r2SCAN+rVV10 run on otherwise H-covered Si(001)-2×1, band of the umbrella of SiH3 bonded to Ge (mixed with the umbrella of SiH3 bonded to Si; one mode per cell) at the reacting site after the step Si2H6(g) → SiH3* + SiH3* (at neighbouring atoms of two dimers in one row (bare Si and bare Ge)), 2.4 nm² cell (remark: the product may have lower forms) finished: harmonic wavenumber = 848 cm-1, harmonic wavenumber with D in place of H = 629 cm-1
DFT (PBEsol) run on β-Si3N4(0001) with 6.0 NH2 and 6.0 NH per nm², band of the N-H stretch of weakly hydrogen-bonded NH bonded to two Si (one mode per cell) at the reacting site after the step N-MoF5* + N2H4 → N-MoF4(NHNH2)* + HF (earlier: MoF6 binds at N-H and loses F as HF; one surface proton had also moved), 1.5 nm² cell (remark: such values missed their lab check in r2SCAN+rVV10; the product may have lower forms) finished: harmonic wavenumber = 3354 cm-1
r2SCAN meta-GGA run on 2H-MoS2, H(i)-N(S), 2H polytype, at the measured lattice, charge 0, C3v symmetry, local vibrational mode: the highest of 5, mainly a stretch of N-H finished: harmonic wavenumber = 3451 cm-1, harmonic wavenumber (D in place of the defect's H) = 2526 cm-1, harmonic wavenumber (¹⁵N in place of ¹⁴N at the defect's N) = 3443 cm-1
r2SCAN+rVV10 run on amorphous SiO2 with 4.1 OH per nm², band of the rock of CH3 bonded to N (mixed with the antisymmetric Si-O stretch of O bonded to two Si; the 3rd highest in wavenumber of 6 such; 6 modes per cell) at the reacting site after the step O-H* + SiMe2(NMe2)2 → O-SiMe(NMe2)2* + CH4, 1.5 nm² cell (remark: such values missed their lab check in r2SCAN+rVV10; one small patch, and a learned potential made the glass; the product may have lower forms) finished: harmonic wavenumber (intensity-weighted mean) = 1157 cm-1, harmonic wavenumber with D in place of H = 1003 cm-1
HSE06 at r2SCAN's lattice run on monoclinic HfO2, H(i)-Sn(Hf), charge -1, C1 symmetry, local vibrational mode: the 2nd highest of 3 finished: harmonic wavenumber = 1373 cm-1
ωB97X-D3(BJ) run on gaseous CoI3⁺, quartet, rearranged, cation of: cobalt triiodide finished: harmonic wavenumber (mode 1 of 6 in ascending order) = 22 cm-1, harmonic wavenumber (mode 2 of 6 in ascending order) = 28 cm-1, harmonic wavenumber (mode 3 of 6 in ascending order) = 110 cm-1, harmonic wavenumber (mode 4 of 6 in ascending order) = 112 cm-1, harmonic wavenumber (mode 5 of 6 in ascending order) = 242 cm-1, harmonic wavenumber (mode 6 of 6 in ascending order) = 348 cm-1
HSE06 at r2SCAN's lattice run on alpha-Al2O3 (R-3c, No. 167), H(i)-H(i), charge 0, Ci symmetry, local vibrational mode: the 3rd highest of 5, a hindered rotation of H2, far from harmonic finished: harmonic wavenumber = 1305 cm-1
RPBE at r2SCAN's lattice run on 4H-SiC (P63mc), interstitial H next to interstitial N, 4H polytype, charge +1, Cs symmetry, local vibrational mode: the highest of 5, mainly a stretch of C-H finished: harmonic wavenumber = 2893 cm-1